Computed values

low-density amorphous InGaZnO$_{4}$ (5.53 g/cm³), H atom (neighbours Ga at 1.59 Å (which has 3 O), Zn at 1.93 Å (2 O); nearest O at 2.77 and 2.80 Å) at an O vacancy holding one H (charge -1; as H on metal; the missing O was bonded to 1 Ga and 2 Zn; nearest metals Ga at 1.8 Å, Zn at 2.1 Å, Zn at 2.6 Å, In at 2.9 Å and Ga at 3.1 Å) by HSE06 on r²SCAN geometries (remark: such values missed their lab check, which had only other elements; a learned potential made the glass; the structure isn't a minimum in HSE06; it may ionize in a larger cell; metals trap two of the electrons, and in HSE06 such forms are almost never as stable as charge +1; includes a lasting rearrangement of the glass) -> ²H quadrupole coupling constant C_Q 0.069 MHz, quadrupolar asymmetry parameter η$_{Q}$ 0.29